compound  symmetry  system  method  remark  density of states within about 0.2 eV of the Fermi level [states/eV per atom]
Ta5Mo2 intermetallic  C2/m  (001)-oriented surface, 7.2 Å film  optB88-vdW  -  1.129
Ru2Ir3Zn  P4/mmm  -  TASK  -  0.660
Sc3AuGa2 intermetallic  P4/mmm  (110)-oriented surface, 7.2 Å film  DFT-PBEsol  doubtful  0.920
TiIrAl2  I-4m2  (100) surface, 5.8 Å film  MS-B86bl  -  0.653